Simulation summary

Crystal, Symmetry, Theory, "Holes' least distance to the next band, among the states near their edge [eV]", Hole mass in the lightest direction [mₑ], Hole mass in the heaviest direction [mₑ], Distance from the holes' edge to the other spin's [eV], Holes' distance to the next band at their edge [eV], experimental value
2H-CSi, P63mc, "a calculation of effective masses (r2SCAN on HSE06's structure, without spin-orbit coupling)", 0.00, 1.15, 1.40, 0.00, 0.00, "CSi (6H, P63mc): hole mass = 1 m_e (p-type, Hall measurements)"